Simulation summary

We ran rev-vdW-DF2 on an ordered monolayer of the aminosilane C16H21NSi (O-H* + R-SiMe2(NMe2) → O-SiMe2R* + HNMe2, R = biphenyl-4-yl) on α-quartz SiO2(0001) with 9.7 geminal silanols per nm² (2.44 molecules per nm², 2 per cell) (remark: includes a rearrangement of the surface) and found that its average number of molecule–surface bonds is 1 per molecule and its bond length ⟨r(Si_mol–O_surf)⟩ is 1.70 angstrom. When O⁻ formation from gas-phase OsOCl⁻ by neutral loss of OsCl is calculated with ωB97M-V//ωB97X-D3(BJ) (remark: not checked against measurements; unsure, as CCSD(T) disagrees; spin-contaminated), the E_diss at 0 K is 6.65 eV. We ran DD-RSH-CAM on a Zr-on-Mg substitution in MgO (space group #225) and found that its highest stable defect charge state is 2 e and its minimum stable charge state is -1 e. When the gas-phase protolysis MoO2Br2 + HN(CH3)2 → MoO2(N(CH3)2)Br + HBr is calculated with PW6B95-D3(BJ)//ωB97X-D3(BJ) (remark: the same calculation in ωB97M-V missed its lab check on transition metals' reaction enthalpies), the enthalpy change of the reaction at 298 K is 15.6 kJ mol⁻¹. When the gas-phase dissociative ionization e⁻ + SeEtF → SeEt + F⁺ + 2 e⁻ is calculated with CCSD(T)//ωB97X-D3(BJ) (remark: not checked against measurements), the thermochemical reaction threshold ΔE(0 K) is 20.82 eV. We ran HSE06 + Boltzmann transport with a constant mean free path on GeLuPt (space group #62) (r2SCAN structure, axes b < a < c) (remark: not checked against measurements) and found that its transverse orbital magnetoresistance Δρ/ρ at Bλ = 100 T nm (averaged over three axes) is 2.2 %, its transverse orbital magnetoresistance Δρ/ρ at Bλ = 1000 T nm (averaged over three axes) is 46 %, its longitudinal orbital MR (three-axis average, field × mean free path = 100 T nm) is 1.3 % and its longitudinal orbital MR (three-axis average, field × mean free path = 1000 T nm) is 24 %. We ran harmonic transition-state theory on rev-vdW-DF2 on CH2C(C)C(C)CHCHCC(a) → CH2C(C)C(C)CHCHC(a) + C(a) on the ruthenium (0001) surface (remark: this method missed its lab check on barriers) and found that its log10 of the rate constant of the forward reaction in s⁻¹ at 200 °C is 2.6, its log10 of the rate constant of the forward reaction in s⁻¹ at 300 °C is 4.3, its log10 of the rate constant of the forward reaction in s⁻¹ at 400 °C is 5.6 and its lg(k_rev/s⁻¹) at 300 °C, site-normalised, unit coverages is -1.0. When Mo(C6H6)2 adsorbed on a full inhibitor layer of aniline (bound by aniline + OH* → C6H6N* + H2O; 4.5 per nm²), less one molecule per cell, on OH-terminated amorphous Al2O3 (7.2 OH nm⁻²) (1.11 nm² cell) is calculated with HSE06-D3(BJ)//r2SCAN+rVV10 (remark: not checked against measurements; a structure isn't fully relaxed; one patch of a glass that a learned potential made; the slab has a lower form), the adsorption energy for molecular (undissociated) adsorption, negative if favourable is -0.75 eV.